At the transition-state theory on RPBE//r2SCAN+rVV10 level, the reaction BH* → B* + H* (decomposition of an adsorbed fragment; the group's H moves to a surface Si atom that is bonded to its site) bridging neighbouring atoms of two dimers in one row (Si and Si) on Si(001)-(2×1) with no spectator adsorbates around the reaction site (2.36 nm² cell) (remark: r2SCAN+rVV10 missed its lab check on barriers; a higher saddle may lie on the way; a spin crossing wasn't calculated; a state with two lone dangling bonds may have a lower, spin-polarized form; its electronic state is in doubt; the surface rearranged as it relaxed) shows a log10 of the rate constant of crossing the barrier in s⁻¹ (400 °C) of 0.4, a log10 of the rate constant of crossing the barrier in s⁻¹ (600 °C) of 3.5, a log10 of the rate constant of crossing the barrier in s⁻¹ (800 °C) of 5.4 and a log10 of the rate constant of crossing the barrier in s⁻¹ (1000 °C) of 6.8.